Computed values

Task: estimate the r²SCAN+rVV10 result for Ag3Cl6Fe (P-31m).
Answer: volume 21.2 Å³ per atom

Task: estimate the r²SCAN+rVV10 result for Cs3KCl4 (P4/mmm).
Answer: E_f -2.27 eV atom⁻¹

Task: estimate the r²SCAN result for CuFe2Na3O6 (C2).
Answer: magnetic moment per atom 0.00 μB/atom

Q: What does r²SCAN give for Ti4NbAlTe2 (C2/m)?
A: The E_f is -0.51 eV atom⁻¹.

Q: What does HSE06 give for GdO2Rb (R-3m)?
A: The magnetic moment per atom is 0.00 μB/atom.

Q: What does r²SCAN give for BBeMo (Cmcm)?
A: The E_f is -0.06 eV atom⁻¹.

Task: estimate the r²SCAN result for HfPt2Ru (P4/mmm).
Answer: modulus of rigidity (G) 142.4 GPa

Q: What does r²SCAN give for FeMn3Si6 (P2)?
A: The magnetic moment per atom is 0.02 μB/atom.

Q: What does PBE give for Br3CaK (Cmcm)?
A: The E_f is -1.96 eV atom⁻¹.

Task: estimate the r²SCAN result for GeO4Sr2 (P2_1/c).
Answer: density 4.96 g/cm^3, formation energy with respect to competing phases -51 meV/atom and E_coh per atom 5.44 eV atom⁻¹

Task: estimate the DD-r²SCANH with spin-orbit coupling result for I2LuO2Y (P4mm).
Answer: calculated band gap 4.85 eV

When F6LiMnV (trigonal, LiMnGaF6 type, P321) is measured, the density is 3.705 g/cm³ (X-ray density).
Task: estimate the r²SCAN result for F6LiMnV (P4_2nm).
Answer: density 3.62 g/cm^3, formation energy with respect to competing phases -4 meV/atom and E_coh per atom 4.78 eV atom⁻¹

Q: What does PET-OMATPES, in a cluster expansion on structures that the potential relaxed and DFT didn't give for MnTi3N4 (Pm-3m) (pair: Mn Ti)?
A: The disordering temperature from a cluster expansion fitted to a machine-learning potential is 1442 K, the onset temperature of the fully disordered phase (ML-potential cluster expansion) is 1484 K, the antisite concentration at 1000 K from a cluster expansion fitted to a machine-learned potential is 2.6 % and the ordering energy ΔE_ord (CE trained on ML potential energies) is 34 meV/atom.

Task: estimate the r²SCANh result for Cd4MgO5 (I-4).
Answer: E_f -1.49 eV atom⁻¹

Task: estimate the r²SCAN+rVV10 result for Cl4MoRb2 (I4/mmm).
Answer: largest atomic magnetic moment 0.73 Bohr magnetons, μ_0M_s 0.00 T and magnetic energy difference ΔE = E_other − E_FM (lowest-energy other order) -121 meV per magnetic atom

Task: estimate the HSE06 result for Cs2GeHgPo4 (I-42m).
Answer: calculated minimum vertical gap between the valence and conduction bands 1.15 eV

Q: What does r²SCAN+rVV10 give for K2LiLuBi2 (P-4m2)?
A: The E_f is -0.73 eV atom⁻¹.

Task: estimate the PBE result for Bi4S3Te3 (Pm).
Answer: magnetic moment per atom 0.00 μB/atom

Task: estimate the r²SCAN+rVV10 result for AcC9 (P-3m1).
Answer: E_f -0.09 eV atom⁻¹

Task: estimate the r²SCAN result for U2Ge3Si3 (Pmmm).
Answer: density 9.18 g/cm^3, formation energy with respect to competing phases 35 meV/atom, E_coh per atom 4.85 eV atom⁻¹ and N(E_F) 0.60 per eV per atom

Task: estimate the r²SCAN result for SrMgVN3 (P21).
Answer: volume 14.3 Å³ per atom

Task: estimate the r²SCAN result for B2Ca2O5 (P-1).
Answer: calculated band gap 5.17 eV

Task: estimate the r²SCAN result for Cs2F4Ni (I4/mmm).
Answer: E_f -2.69 eV atom⁻¹

Task: estimate the r²SCAN+U+rVV10 result for Br7Mn3 (P-1).
Answer: volume 27.3 Å³ per atom

Q: What does r²SCAN give for F7Ni2 (I4/mmm)?
A: The magnetic moment per atom is 0.11 μB/atom.

Q: What does r²SCAN give for B2GaV5 (I4/mcm)?
A: The magnetic moment per atom is 0.00 μB/atom.

Task: estimate the r²SCAN+rVV10 result for AlCsGe3O8 (P-1).
Answer: bulk modulus B_0 115 GPa

Task: estimate the r²SCAN+U result for Ba3Mn2RuO9 (R3m).
Answer: largest atomic magnetic moment 2.54 Bohr magnetons

Task: estimate the HSE06 result for Cl2OPd2 (I4_1/amd).
Answer: calculated minimum vertical gap between the valence and conduction bands 2.76 eV

Q: What does r²SCAN give for KMn2O6Y (Pmc2_1)?
A: The magnetic moment per atom is 0.00 μB/atom.

Task: estimate the r²SCAN+rVV10 result for RbTe2V2 (P4/mmm).
Answer: largest atomic magnetic moment 2.21 Bohr magnetons, μ_0M_s 0.00 T and unsigned degree of spin polarisation at E_F 0.0 %

Task: estimate the r²SCAN+rVV10 result for Tl5YS4 (P2/m).
Answer: modulus of rigidity (G) 15 GPa and Young's modulus (Y) 39 GPa